DFT results

- pristine Mo(110), reaction [C5H7O2]* + MoO2Br2 → Br* + [C5H7O2]MoO2Br* at a full inhibitor layer of acetylacetone (enol) (bound by Hacac → C5H7O2* + ½ H2; 3.3 per nm²), 1.54 nm² cell: optB88-vdW//r2SCAN+rVV10 (remark: not checked against measurements; from a constrained structure, not a true saddle; the true top may be higher) transition-state energy relative to the separated reactants 0.41 eV